Computed values

In vacancy near the interface of Al<sub>2</sub>O<sub>3</sub> on cation-terminated In<sub>0.5</sub>Ga<sub>0.5</sub>As(001), 9.3 Å into the In0.5Ga0.5As from interface 2, the lower cation-terminated (001) face of In0.5Ga0.5As against Al2O3, at a site bonded to 4 As by HSE (remark: one site in one model; one charge is only metastable; this method missed its lab check) → position of the vertical -2 → -3 level above the top of the valence band of In<sub>0.5</sub>Ga<sub>0.5</sub>As 0.93 eV, E<sub>rel</sub> (q: -2 → -3, after the vertical transition) 0.29 eV, position of the vertical -3 → -2 level above the top of the valence band of In<sub>0.5</sub>Ga<sub>0.5</sub>As 0.46 eV, E<sub>rel</sub> (q: -3 → -2, after the vertical transition) 0.18 eV, mass-weighted displacement ΔQ between charge states -2 and -3 4.1 amu^½ Å